First-principles data

Q: What does HSE06 give for tetragonal ordered MgSe0.5S0.5 (P-4m2)?
A: The calculated band-gap energy is 3.9 eV.

Q: What does r2SCAN give for trigonal Zr6N (P-31m)?
A: The calculated band-gap energy is 0.0 eV.

Q: What does r2SCAN+rVV10 give for orthorhombic CdAsP (I212121)?
A: The calculated band-gap energy is 0.8 eV.

Task: estimate the DD-r2SCANH with spin-orbit coupling result for Ag2GeTeO6 (R3).
Answer: calculated band-gap energy 2.8 eV

Task: estimate the r2SCAN result for monoclinic ZrNF (P21/c).
Answer: calculated band-gap energy 2.6 eV

Q: What does HSE06 give for triclinic ordered Ba0.875Sr0.125WN3 (P1)?
A: The calculated band-gap energy is 2.3 eV.

Q: What does HSE06 give for monoclinic Ta2O3(TeO3)2 (P21/c)?
A: The calculated band-gap energy is 4.7 eV.

Q: What does G0W0 with spin-orbit coupling give for tetragonal ordered Ta0.5Nb0.5O2 (I41/a)?
A: The calculated band-gap energy is 1.1 eV.

Q: What does G0W0 with spin-orbit coupling give for monoclinic Sn3S4 (P21/c)?
A: The calculated band-gap energy is 1.5 eV.

Task: estimate the r2SCAN result for monoclinic Sr3Cu2Ga3 (C2/m).
Answer: calculated band-gap energy 0.0 eV

Q: What does DD-r2SCANH with spin-orbit coupling give for orthorhombic Zn3(AsO4)(BO3) (Pna21)?
A: The calculated band-gap energy is 5.9 eV.

Task: estimate the r2SCAN result for tetragonal ordered Hg0.75Zn0.25Te (I-42m).
Answer: calculated band-gap energy 0.0 eV

Task: estimate the HSE06 result for trigonal Mg2Mn2Ta2O9 (P-3c1).
Answer: calculated band-gap energy 4.2 eV

Task: estimate the HSE06 result for monoclinic Ag2HgGeSeS3 (Cm).
Answer: calculated band-gap energy 1.1 eV

Q: What does r2SCAN+U give for monoclinic GaZr7Mo8O32 (C2)?
A: The calculated band-gap energy is 1.1 eV.

Q: What does HSE06 give for triclinic Ta2As4O11 (P-1)?
A: The calculated band-gap energy is 4.5 eV.

Task: estimate the HSE06 result for orthorhombic SrTiSi2O7 (Cmcm).
Answer: calculated band-gap energy 5.8 eV

Task: estimate the r2SCAN0 result for Ag8Bi7CrF32 (C2/m).
Answer: calculated band-gap energy 5.0 eV

Task: estimate the r2SCAN result for monoclinic Sr5PbNb36O96 (Pm).
Answer: calculated band-gap energy 2.8 eV

Task: estimate the HSE06 result for trigonal CaIr2P2 (P3221).
Answer: calculated band-gap energy 0.7 eV

Q: What does r2SCAN give for hexagonal Na2Ba2Te2O9 (P63/mmc)?
A: The calculated band-gap energy is 3.5 eV.

Task: estimate the r2SCAN+rVV10 result for orthorhombic Ba3Pt2Bi3 (Cmcm).
Answer: calculated band-gap energy 0.0 eV

Task: estimate the HSE06 result for monoclinic BaPbSi2O6 (P21).
Answer: calculated band-gap energy 4.9 eV

Task: estimate the an optimally tuned hybrid with spin-orbit coupling result for tetragonal CuCd2AlS4 (I-4).
Answer: calculated band-gap energy 2.6 eV